Mg3CdTe4 [P-43m], interstitial Mo, an ordered alloy | r2SCAN+rVV10 | d_NN(Mo–Te) at q = +3 2.99 Å | d_NN(Mo–Te) at q = +2 2.99 Å | d_NN(Mo–Te) at q = +1 2.87 Å | d_NN(Mo–Cd) at q = 0 2.71 Å